DFT results

At the r2SCAN+rVV10 level, the etch step (*Si)2SiF2 + F(g) → (*Si)SiF3 + *Si• (F• breaking the Si-Si back bond; once the site has reacted with 1 F2) on Si0.5Ge0.5(100)-(2×1) slab with every dimer atom bonded to a single F (r(Si–F) 1.59 and 1.59 Å, r(Si–Si) 2.34 and 2.35 Å in the initial state, 1.22 nm² cell) (remark: its electronic state is in doubt; one random arrangement of the alloy) shows a length of the new Si-F bond in the product of 1.58 Å.
At the r2SCAN+rVV10 level, the etch step (*N)2SiF2 + HF(g) → (*N)SiF3 + *NH (HF breaking the Si-N back bond, with a neighbouring group of the surface as the proton's relay; once the site has reacted with 1 HF) on amorphous Si3N4 surface terminated with 4.3 NH2 and 4.3 NH per nm² (reacting Si: initial d(Si-F) = 1.59, 1.61 Å, d(Si-N) = 1.73, 1.75 Å, 1.73 Å bond broken, 1.16 nm² supercell) (remark: its edge-sharing tetrahedra may be unusually reactive; one patch of a glass that a learned potential made; one site of one small amorphous model; the surface is metastable, as it has a lower form) shows a length of the new Si-F bond in the product of 1.58 Å, a length of the new N-H bond in the product (shorter of two) of 1.01 Å and a length of the new N-H bond in the product (longer of two) of 1.02 Å.